We ran r2SCAN+U on Ga₇Fe₂₁O₄₀ in C2, no. 5 and found that its formation energy from the elements is -1.8 eV/atom.